Calculated properties

diffusion of F in the plane of the coincidence interface of Rh(111) with Si-terminated 3C-SiC(111), near-coincidence 4:3 cell, rotated through 30°, SiC layer under 0.7% and 0.7% in-plane strain
functional: r²SCAN
remark: this method missed its lab check; an idealized interface
migration barrier of the pair of substitutional F and a vacancy on Rh sites (along [-101]): 2.28 eV
migration barrier of the pair of substitutional F and a vacancy on Rh sites (along [1-21]): 2.28 eV
migration barrier of the interstitial F (along [-101]): 1.05 eV
migration barrier of the interstitial F (along [1-21]): 1.05 eV

fifth transition state in the aqueous cleavage of the Si-N bond of Si(NH2)F2-N(SiH3)2 (a cluster model of silicon nitride) by HF with HCl, 3 further explicit waters, etchant at 1 mol/L, its parts already together, associative path; at this point: Si-N breaks
functional: ωB97M-V/SMD//B3LYP-D4
remark: a structure keeps a stray imaginary mode
Si-N Wiberg bond order (bond to the leaving group): 0.09
intrinsic atomic orbital charge on the central Si: 1.99 e
intrinsic atomic orbital charge on the leaving N: -1.16 e

monoclinic zirconia in P2$_1$/c, #14, Mg replacing Zr adjacent to a missing O atom, charge -1, spin 1/2, on the O site with 3 Zr at a mean 2.09 Å, about C1 symmetry, nucleus: O with 4 Zr at 2.16 to 2.28 Å, 2.23 Å from the atom with the most spin
functional: HSE
net p spin on the atom (in its PAW sphere): 0.005 electrons

β-Si3N4(0001) with 6.0 NH2 and 6.0 NH per nm², reaction N-SiH2I* + NH2 → N-SiH2(NH2)* + I (ligand's substitution by a radical; following N-H* + SiH2I2 → N-SiH2I* + HI; the grafted Si is bonded to one NH of the surface), 1.50 nm² cell
functional: HSE06-D3(BJ)//r2SCAN+rVV10 with a ωB97M-V cluster correction
remark: not checked against measurements; its electronic state is in doubt; the products apart lie too high, without the free I atom's spin-orbit coupling
desorption energy of the gaseous product: 0.34 eV

indium zinc oxide (amorphous, 1 In per 1 Zn), H atom (neighbours Zn at 1.67 Å (which has 3 O), In at 1.93 Å (5 O); nearest O at 2.71 and 2.79 Å) at an O vacancy holding two H (charge 0; as two H on metals; the missing O was bonded to 3 In; nearest metals In at 1.9 Å, In at 2.3 Å, In at 2.4 Å, Zn at 3.2 Å and Zn at 3.3 Å)
functional: r²SCAN
remark: such values missed their lab check, which had only other elements; a learned potential made the glass; includes a lasting rearrangement of the glass
quadrupole coupling C_Q of ²H: 0.063 MHz
field-gradient asymmetry η: 0.29

a free-standing (011) film of 8 cation layers cut from polar orthorhombic (Pca21) Hf0.5Zr0.5O2, polar axis c, Hf and Zr in alternate planes, with 4 H2O taken up on each face and 1 × (H⁺ taken off on the positive face and H⁺ added on the negative face) per 37 Å² cell
functional: LDA on r2SCAN+rVV10 geometries
remark: not checked against measurements; the bare film is only metastable
energy change from the bare film (per cell, taking up H2O, negative if favorable): -13.561 eV

monoclinic hafnium oxide in P2$_1$/c, #14, C replacing O adjacent to Ca replacing Hf, O site (3 × Hf, 2.04–2.14 Å), q = +2
functional: r²SCAN
remark: such values missed their lab check
initial-state O 1s binding-energy shift from the perfect crystal (one atom 1.6 Å from the defect's centre): 2.58 eV
initial-state O 1s binding-energy shift from the perfect crystal (one atom 2.0 Å from the defect's centre): 2.66 eV
initial-state O 1s binding-energy shift from the perfect crystal (one atom 2.3 Å from the defect's centre): 0.23 eV
initial-state O 1s binding-energy shift from the perfect crystal (one atom 2.4 Å from the defect's centre): 0.09 eV
initial-state O 1s binding-energy shift from the perfect crystal (one atom 2.9 Å from the defect's centre): -0.12 eV
initial-state O 1s binding-energy shift from the perfect crystal (one atom 3.1 Å from the defect's centre): 0.43 eV

4H-SiC(000$\bar{1}$) with one H on each top C atom, after adsorbing 12.2 O per nm², reaction 1/2 O2(g) → O(surface), lateral cell area of 0.98 nm²
functional: HSE06//r2SCAN+rVV10
remark: r2SCAN+rVV10 missed its lab check on metals; a rebuilt layer, which a real surface needn't reach; on the hexagonally stacked one of this polytype's two terraces
mean reaction energy (from zero up to this coverage): -3.03 eV
mean reaction energy (from 6.1 per nm² up to this coverage): -3.81 eV

amorphous-phase In$_2$O$_3$, In atom (neighbours O at 2.16, 2.20, 2.20, 2.20 and 2.21 Å; H at 1.90 Å; nearest metal In at 3.10 Å; 1.9 Å from the defect) at an O vacancy holding one H (charge +1; as H on metal; the missing O was bonded to 4 In; nearest metals In at 2.0 Å, In at 2.1 Å, In at 2.2 Å, In at 2.9 Å and In at 3.5 Å)
functional: LAK ΔSCF on r2SCAN geometries
remark: not checked against measurements; a learned potential made the glass; without the cell's charged background, about 0.2 eV higher per unit of positive charge
core-level In 3d binding-energy shift (relative to its element's mean in the defect-free film): 0.14 eV

gas-phase protolysis TaH3Cp2 + HCl → TaH2Cp2Cl + H2
functional: ωB97X-D3(BJ)
reaction entropy at 298 K and 1 bar: -20.1 J/(mol K)
zero-point contribution to the reaction enthalpy: -5.8 kJ/mol

sapphire (alumina), Pt replacing Al, net magnetization 1 μB (q = -4), 0 μB (q = -5)
functional: HISS
remark: it has rearranged away from the named sites; one charge is never the lowest (negative U); the same atoms are lower as another defect; an unsure charge correction; one vibration describes it poorly; such values missed their lab check
Huang Rhys factor (charge -4, from the geometry of charge -5): 40
effective phonon energy (charge -4, along the -4/-5 configuration coordinate): 43 meV
Huang Rhys factor (charge -5, from the geometry of charge -4): 47
effective phonon energy (charge -5, along the -4/-5 configuration coordinate): 50 meV
emission width at 0 K (hole capture at charge -5): 0.51 eV

a shorted capacitor of wurtzite Al0.67Sc0.33N (0001) between Ti-ended TiN(111) electrodes, 8 cation planes thick, ordered alloy with zigzag chains of the rarer cation, rock-salt TiN strained to fit the film, abrupt single-domain model, with Hf in place of all the outermost cations at its top interface, polarized toward the top interface
functional: r2SCAN+rVV10
remark: not checked against measurements; the electrode is strained by up to 5.6%
out-of-plane polarization in the film's middle as a share of the bulk's: 101 %